Computed values

trigonal Ba3In2MoO9 (space group P-3m1) / r²SCAN / high-frequency dielectric constant 4.76 / ε_ionic 32.7 / refractive index n 2.18 / birefringence Δn 0.009 / electronic zero-frequency reflectivity R(0) 0.138 / high-frequency polarizability α∞ 28.7 Å³ per formula unit
SnB5O7F3 (space group Cmc21) / r²SCAN / high-frequency dielectric constant 2.75 / refractive index n 1.66 / birefringence Δn 0.141 / electronic zero-frequency reflectivity R(0) 0.061 / high-frequency polarizability α∞ 15.4 Å³ per formula unit / frequency of the highest polar LO mode 1484 cm⁻¹
pyrostilpnite silver orthothioantimonite / HSE06 / high-frequency dielectric constant 7.53 / refractive index n 2.74 / birefringence Δn 0.048 / electronic zero-frequency reflectivity R(0) 0.217 / high-frequency polarizability α∞ 25.4 Å³ per formula unit [lab value: Ag3SbS3 (pyrargyrite, R3c): refractive index = 3.1 (at 589 nm), size of the birefringence = 0.203 (at 589 nm)]
hexagonal BiTa7O19 (space group P6322) / r²SCAN / high-frequency dielectric constant 5.45 / ε_ionic 49.6 / refractive index n 2.34 / birefringence Δn 0.046 / electronic zero-frequency reflectivity R(0) 0.160 / high-frequency polarizability α∞ 48.3 Å³ per formula unit
rhombohedral BaMn(SeO4)2 (space group R-3) / HSE06 / high-frequency dielectric constant 3.00 / refractive index n 1.73 / birefringence Δn 0.041 / electronic zero-frequency reflectivity R(0) 0.072 / high-frequency polarizability α∞ 16.3 Å³ per formula unit
RbLaS2 (space group R-3m) / r2SCAN and r2SCAN+rVV10 / high-frequency dielectric constant 4.34 / ε_ionic 7.12 / refractive index n 2.08 / birefringence Δn 0.234 / electronic zero-frequency reflectivity R(0) 0.124 / high-frequency polarizability α∞ 15.3 Å³ per formula unit
rhombohedral Ba2CaSi2O6 (space group R-3m) / HSE06 / high-frequency dielectric constant 3.12 / refractive index n 1.77 / birefringence Δn 0.000 / electronic zero-frequency reflectivity R(0) 0.077 / high-frequency polarizability α∞ 17.9 Å³ per formula unit
trigonal BaAgInF6 (space group P312) / HSE06 / high-frequency dielectric constant 2.14 / refractive index n 1.46 / birefringence Δn 0.030 / electronic zero-frequency reflectivity R(0) 0.036 / high-frequency polarizability α∞ 11.0 Å³ per formula unit
monoclinic Sr2Zn3(PO4)2(TeO3)2 (space group P21/c) / HSE06 / high-frequency dielectric constant 3.18 / refractive index n 1.78 / birefringence Δn 0.106 / electronic zero-frequency reflectivity R(0) 0.079 / high-frequency polarizability α∞ 31.6 Å³ per formula unit
tetragonal CuZn2InSe4 (space group I-42m) / r²SCAN / high-frequency dielectric constant 8.13 / ε_ionic 2.97 / refractive index n 2.85 / birefringence Δn 0.047 / electronic zero-frequency reflectivity R(0) 0.231 / high-frequency polarizability α∞ 31.8 Å³ per formula unit
KMn2O(HPO4)(PO4) (space group P21/m) / HSE06 / high-frequency dielectric constant 3.13 / refractive index n 1.77 / birefringence Δn 0.040 / electronic zero-frequency reflectivity R(0) 0.077 / high-frequency polarizability α∞ 18.1 Å³ per formula unit
hexagonal titanium(IV) sulfide (TiS2) (space group P63mc) / HSE06 / high-frequency dielectric constant 11.4 / refractive index n 3.38 / birefringence Δn 1.458 / electronic zero-frequency reflectivity R(0) 0.295 / high-frequency polarizability α∞ 10.9 Å³ per formula unit [lab value: TiS2 (P-3m1): electronic permittivity = 13.7 (in the basal plane, infrared reflectivity), refractive index = 3.79 (at 589 nm, only one index listed)]
tetragonal Ba2Ag2TeSeF2 (space group P4mm) / HSE06 / high-frequency dielectric constant 5.18 / refractive index n 2.27 / birefringence Δn 0.280 / electronic zero-frequency reflectivity R(0) 0.152 / high-frequency polarizability α∞ 26.4 Å³ per formula unit
orthorhombic Rb2AgTaS4 (space group Fddd) / r2SCAN and r2SCAN+rVV10 / high-frequency dielectric constant 3.86 / ε_ionic 2.60 / refractive index n 1.96 / birefringence Δn 0.273 / electronic zero-frequency reflectivity R(0) 0.106 / high-frequency polarizability α∞ 27.0 Å³ per formula unit
tetragonal Cs2PdH4 (space group P42/mnm) / r2SCAN and r2SCAN+rVV10 / high-frequency dielectric constant 2.86 / ε_ionic 2.73 / refractive index n 1.69 / birefringence Δn 0.016 / electronic zero-frequency reflectivity R(0) 0.066 / high-frequency polarizability α∞ 15.0 Å³ per formula unit
BaMgTe2 (space group Pnma) / r2SCAN and r2SCAN+rVV10 / high-frequency dielectric constant 6.18 / ε_ionic 13.1 / refractive index n 2.49 / birefringence Δn 0.080 / electronic zero-frequency reflectivity R(0) 0.182 / high-frequency polarizability α∞ 21.0 Å³ per formula unit